Simulation summary

rVV10 run on TlCuS (P4/nmm), on the lattice of TlCuSe finished: theoretical bandgap = 0.46 eV
HISS+SOC run on CdYAsSe (R3m) finished: V/N = 31.4 Å3/atom